TaPtS2Se2 (Cm), sheet, 1 layer by PET-OMat-S (machine-learned potential) (remark: doubtful: it includes the strain energy of another functional's geometry) → heat of formation -0.60 eV per atom
Zr2Ti2CrN5 (I4mm) by MS-B86bl (remark: not the ground state; doubtful: it includes the strain energy of another functional's geometry) → heat of formation -1.36 eV per atom
C2OZr6 (Pnnm) by DFT-HSE06 (remark: doubtful: it includes the strain energy of another functional's geometry) → heat of formation -1.09 eV per atom
Bi2O9Si3 (P63/m) by DFT-PBEsol → heat of formation -2.32 eV per atom
Co2Y2Zr (Immm) by DFT-r2SCAN → heat of formation -0.09 eV per atom
HfTaC2 (P4/nmm) by DFT-r2SCAN (remark: doubtful: it includes the strain energy of another functional's geometry) → heat of formation -0.96 eV per atom
Pb3SeSn3Te5 (P2/m) by DFT (LDA) (remark: doubtful: it includes the strain energy of another functional's geometry) → heat of formation -0.33 eV per atom
Ba2Bi3LiO12Sr2 (Fmmm) by optB88-vdW (remark: doubtful: it includes the strain energy of another functional's geometry) → heat of formation -1.95 eV per atom
LiNbSe3 (R-3) by MACE-MPA-0 (machine-learned potential) → heat of formation -0.81 eV per atom
La2O5Te2Zr2 (I4/mmm) by SevenNet-0 (machine-learned potential) → heat of formation -2.85 eV per atom
Al2Ge2Nd (P-3m1) by DFT-PBEsol → heat of formation -0.47 eV per atom
Co2FeMn (P4/mmm) by r2SCAN+rVV10 (remark: doubtful: it includes the strain energy of another functional's geometry) → heat of formation -0.24 eV per atom
AsScTe (Pnma) by DFT-PBEsol → heat of formation -1.05 eV per atom
Ga3Ir2Mg3Rh (P-62m) by DFT-PBEsol → heat of formation -0.47 eV per atom
Cd6S4Se3Sn2Te (Fmm2) by DFT-PBEsol → heat of formation -0.45 eV per atom
Ti2Co3Al2 (R3m) by DFT-r2SCAN → heat of formation -0.07 eV per atom
H4K2Mg (I4/mmm) by DFT-HSE06 → heat of formation -0.29 eV per atom
Nb4VW3 (Cmmm) by MACE-MPA-0 (machine-learned potential) → heat of formation -0.02 eV per atom
Ag2GeS2Te (Imm2) by SG4 (remark: doubtful: it includes the strain energy of another functional's geometry) → heat of formation -0.11 eV per atom
Bi2KO4Rb (C2) by DFT-PBEsol → heat of formation -1.39 eV per atom
Sc2RuBi (P4/mmm) by DFT-HSE06 (remark: doubtful: it includes the strain energy of another functional's geometry) → heat of formation -0.69 eV per atom
MoNb2Se6 (C2/m), two-dimensional (2D) nanosheet, 1 layer by HSE06+D3(BJ) (remark: doubtful: it includes the strain energy of another functional's geometry) → heat of formation -0.64 eV per atom
InBi2Se4 (R-3m), sheet, 1 layer by DFT (LDA) (remark: doubtful: it includes the strain energy of another functional's geometry) → heat of formation -0.30 eV per atom
Fe2Ge (I4/mmm) by DFT-PBEsol → heat of formation -0.07 eV per atom
Co4Ni (I4/m) by DFT-r2SCAN (remark: doubtful: it includes the strain energy of another functional's geometry) → heat of formation 0.00 eV per atom
Ge2YZn2 (Cmcm) by PET-OMat-S (machine-learned potential) → heat of formation -0.39 eV per atom
Bi2Se2Te (Immm) by DFT-PBEsol → heat of formation -0.23 eV per atom; vs measured: Bi2Se2Te (R-3m): formation enthalpy = -128 kJ/mol
Cu2MgSnTe4 (P-42m) by rMS-RPBEl → heat of formation -0.30 eV per atom
AgAu2Ca4Pd (R-3m) by PET-OMat-S (machine-learned potential) → heat of formation -0.66 eV per atom
RuV3 (Fm-3m) by PET-OMAD-S (machine-learned potential) → heat of formation -0.30 eV per atom
Mg8SSe5Sn2Te4 (Pm) by WC (remark: doubtful: it includes the strain energy of another functional's geometry) → heat of formation -0.93 eV per atom
vanadium(III) chloride (R-3) by rev-vdW-DF2 → heat of formation -1.41 eV per atom; vs measured: formation enthalpy = -573 kJ/mol (298 K)